First-principles data

m-hafnium(IV) oxide, P dopant on an O site, q = 0, S = 1/2, 3-fold coordinated O site with a mean Hf–O distance of 2.08 Å, approximate C1 symmetry by DD-PBE0 on HSE06 geometries (remark: this charge is never the stable one) → net spin on all the Hf atoms 0.09 electrons, net spin on all the O atoms 0.29 electrons, net spin on all the P atoms 0.62 electrons